DFT results

| compound | symmetry | case | theory | remark | E_f [eV atom⁻¹] |
|---|---|---|---|---|---|
| orthorhombic La4GeSi3 | Pmm2, no. 25 | - | GGA-PBEsol | - | -0.79 |
| orthorhombic Ni5Cu5Mn2 | Pmc21, no. 26 | 2 + 2 superlattice | MACE-MPA-0 (machine-learned potential) | - | 0.03 |
| cubic GaAlRh2 | Fm-3m, no. 225 | 1 + 1 superlattice | MS2 | doubtful: it includes the strain energy of another functional's geometry | -0.92 |
| Pb2CdHgS3Se | R3m | 2 + 2 superlattice | GGA-PBEsol | - | -0.40 |
| CaLiGa3 | I-4m2 | - | PET-MAD-S 1.6 (machine-learned potential) | - | -0.48 |
| orthorhombic PtNiPd2Si2 | Pmm2, no. 25 | 3 + 3 superlattice | AM05 | doubtful: it includes the strain energy of another functional's geometry | -0.72 |
| monoclinic Cu2SiS3 | - | - | DFT-LDA | doubtful: it includes the strain energy of another functional's geometry | -0.58 |
| hexagonal Ga2Cu2ZrHf | P-6m2, no. 187 | 2 + 2 superlattice | MACE-MPA-0 (machine-learned potential) | - | -0.43 |
| tetragonal RhCoNb6 | P-4m2, no. 115 | 2 + 2 superlattice | r²SCAN-L | doubtful: it includes the strain energy of another functional's geometry | -0.16 |
| BaAg2SbAs | I4mm | 1 + 1 superlattice | HSE | doubtful: it includes the strain energy of another functional's geometry | -0.57 |
| cubic SnPb3O | Pm-3m, no. 221 | - | GGA-PBEsol | - | -0.32 |
| SrPbH2O2ClBr | P3m1 | 2 + 2 superlattice | GGA-PBEsol | - | -1.65 |